DFT results

Crystal	System	Method	Remark	Result
OH/H-terminated Si0.5Ge0.5(100) (OH on Si and H on Ge of each dimer, alternating sides along the row)	surface Ge atom (bonded to H and 2 Ge, and to Zn of the adsorbate; 1.4 Å below the adsorbate-free surface's top heavy atom) beside reacted ZnEt2 (split into C2H5Zn (on Ge and O) and C2H5 (on Si)), θ = 0.82 nm⁻²	r2SCAN+rVV10	one random arrangement of the alloy; other products may be lower	bond length Ge-H 1.55 Å; shortest bond length Ge-Ge 2.44 Å; longest bond length Ge-Ge 2.45 Å; bond length Ge-Zn (to the adsorbate) 2.34 Å
Al2O3/Ge(001) interface	added N atom (bonded to 3 Ge at 1.92 Å; 1.2 Å into the Ge from the interface) at a Ge dangling bond (backed by three Ge) with N in place of the Ge (charge 0; 1.2 Å into the Ge from the interface) in a stack	r2SCAN ΔSCF on HSE06 geometries	atoms' shifts narrowly missed their lab check; one small model of the interface	core-level N 1s binding energy (from the valence band maximum of Ge, calibrated to one measured line) 397.11 eV
HCOOH(a) → COOH(a) + H(a) on the Ru(0001) surface with a preadsorbed oxygen density of 5.9 atoms/nm²	surface cell area 1.02 nm²	optB88-vdW//rev-vdW-DF2	the same calculation in rev-vdW-DF2 missed its lab check on clean surfaces' barriers; the barrier may be too high, as the path starts above the reactants' lowest state	activation barrier from the adsorbed reactant 0.99 eV; reverse activation barrier from the separately adsorbed products 0.93 eV; energy of the transition state less that on the clean surface, both relative to the gas 0.46 eV
reaction Mo(C6H6)2* → Mo(cyclo[CCHCHCHCHCH])(C6H6)* + H* on Si-terminated tetragonal MoSi2(112) precovered with 19.4 Mo per nm²	surface cell area 1.65 nm²	harmonic transition-state theory on rev-vdW-DF2	this method missed its lab check on clean surfaces' barriers; the barrier may be far too high, as the path may not begin at the reactant's lowest pose; the surface itself rearranges; may be too fast, as any rise to the separated fragments isn't counted	log10 of the reaction probability per collision from the gas (300 °C) 0.0